formula  system  theory  remark  molecular adsorption energy (negative if bound) [eV]
amorphous TiO2 with 4.1 OH per 100 Å² of surface  tetrakis(dimethylamido)hafnium adsorbed on a full inhibitor layer of trimethoxy(propyl)silane (bound by Si(nPr)(OMe)3 + H* → SiC5H13O2* + CH4O; 2.0 per nm²), supercell area of 1.46 nm²  r²SCAN+rVV10  not checked against measurements; one patch of a glass that a learned potential made  -0.89
bare ruthenium(0001)  TiCl4 adsorbed on a full inhibitor layer of bis(dimethylamino)dimethylsilane (bound by SiMe2(NMe2)2 → SiC6H17N2* + ½ H2; 1.9 per nm²), supercell area of 1.57 nm²  rev-vdW-DF2//r²SCAN+rVV10  not checked against measurements; it binds more strongly between the inhibitors; the adsorbed precursor is ionized, so this holds only at about one per cell  -0.79
amorphous SiO2 with 4.1 OH per 100 Å² of surface  (1-ethyl-1,4-cyclohexadiene)(ethylbenzene)ruthenium adsorbed on a full inhibitor layer of acetic acid (bound by AcOH + OH* → C2H3O2* + H2O; 3.4 per nm²), less one molecule per cell,, supercell area of 1.45 nm²  r²SCAN+rVV10  not checked against measurements; crowded by its periodic images; one patch of a glass that a learned potential made; the slab has a lower form  -0.81
bare Mo(110)  tricarbonyl(cycloheptatriene)molybdenum adsorbed on a full inhibitor layer of butanal (bound by butanal → C4H7O* + ½ H2; 5.9 per nm²), less one molecule per cell,, 1.54 nm² cell  optB88-vdW//r²SCAN+rVV10  not checked against measurements  -0.80